HSE06 on r2SCAN geometries gives a Zn atom (bonded to 4 O; 2.60 Å from the defect) at interstitial H (charge -1; as a hydroxyl; nearest metals Zn at 2.4 Å, Ga at 2.6 Å, Zn at 2.6 Å, Ga at 2.6 Å and Zn at 3.0 Å) in amorphous gallium-zinc oxide (1:2 Ga:Zn) (remark: such values missed their lab check; a learned potential made the glass; metals trap two of the electrons, and in HSE06 such forms are almost never as stable as charge +1; the sign means little, as η is near 1) a C_Q(⁶⁷Zn) of -10.5 MHz. r2SCAN predicts that diffusion of interstitial Ar in tantalum (Im3̄m, #229) (Ar in 4-fold Ta coordination at the rate-determining saddle point for three-dimensional diffusion) (remark: rough, from a coarse k-mesh) has a defect relaxation volume of 23.4 Å^3. HSE06 ΔSCF on r2SCAN+rVV10 geometries gives a C atom (in C2H6In; bonded to 3 H and In; one of 2 alike) of the adsorbed product of the step O-H* + InMe3 → O-InMe2* + CH4 on (0001) face of GaN with three quarters of its outermost gallium atoms bound to OH and the remainder to H₂O (adsorbed at a surface density of 0.95 × 10¹⁴ per cm²) (remark: its lab check passed, but had no case like this; the slab has an unscreened polarization field; the surface is metastable, as it has a lower form; the slab's own field lowers the top's lines by roughly 0.2 eV against the substrate's; the product may have lower forms) a BE(C 1s) relative to E_vac of the surface prior to adsorption (single-line experimental calibration) of 288.64 eV. DD-PBE0 on HSE06 geometries predicts that the W–vacancy complex (W_In–v_Ga) in IGZO (P2/m, #10) (row-ordered Ga/Zn, charge state -1, S = 1/2, In site with 6 O neighbors at an average distance of 2.19 Å, approximately C1 symmetry) (remark: sensitive to the k-mesh) has a total spin-up minus spin-down population of the Ga atoms of 0.01 electrons, a total spin-up minus spin-down population of the In atoms of 0.03 electrons, a total spin-up minus spin-down population of the O atoms of 0.19 electrons, a total spin-up minus spin-down population of the W atoms of 0.77 electrons and a total spin-up minus spin-down population of the Zn atoms of 0.01 electrons.